{"compound": "tetragonal SrLaAlO4 (101)", "space_group": "I4mm", "method": "r²SCAN", "surface energy [J/m²]": 1.5}
{"compound": "PtSn3Se4S4", "space_group": "P-3m1", "system": "(01-18) surface", "method": "r²SCAN+rVV10", "surface energy [J/m²]": 0.6}
{"compound": "FeCo4Ni2CuB4", "space_group": "Pm", "system": "(011) surface", "method": "r²SCAN", "surface energy [J/m²]": 2.5}
{"compound": "Sm5Ir3", "space_group": "P4/ncc", "system": "(201) surface", "method": "r²SCAN", "surface energy [J/m²]": 1.2}
{"compound": "rhombohedral Si2O3 (01-15)", "space_group": "R-3c", "method": "r²SCAN", "remark": "may be polar", "surface energy [J/m²]": 1.4}
{"compound": "triclinic CoOs2P6 (110)", "space_group": "P-1", "system": "spin-unpolarized", "method": "r²SCAN", "surface energy [J/m²]": 1.9}
{"compound": "orthorhombic Ca2PdH4 (010)", "space_group": "Pnma", "method": "r²SCAN", "surface energy [J/m²]": 0.6}
{"compound": "tetragonal MgFe2AlN4 (112)", "space_group": "I-4", "method": "r²SCAN", "surface energy [J/m²]": 1.5}
{"compound": "trigonal Ca3Cu2Zn2P4 (0001)", "space_group": "P-3m1", "method": "r²SCAN", "surface energy [J/m²]": 0.6}
{"compound": "Cs4BiSb3", "space_group": "P21", "system": "(010) surface", "method": "r²SCAN", "surface energy [J/m²]": 0.1}
{"compound": "tetragonal Nb2MoSe (001)", "space_group": "P4/nmm", "method": "PBEsol", "surface energy [J/m²]": 0.1}
{"compound": "hexagonal VTc6Ge (0001)", "space_group": "P-6m2", "method": "r²SCAN", "surface energy [J/m²]": 2.0}
{"compound": "Sc3GaO6", "space_group": "R-3", "system": "(12-32) surface", "method": "r²SCAN", "surface energy [J/m²]": 1.6}
{"compound": "LiVMoN3", "space_group": "P63mc", "system": "(0001) surface", "method": "r²SCAN", "surface energy [J/m²]": 1.1}
{"compound": "MgNi3O4", "space_group": "P4/mmm", "system": "(001) surface", "method": "r²SCAN+U", "surface energy [J/m²]": 1.1}
{"compound": "orthorhombic BaIn2O4 (011)", "space_group": "Pna21", "method": "r²SCAN", "surface energy [J/m²]": 0.8}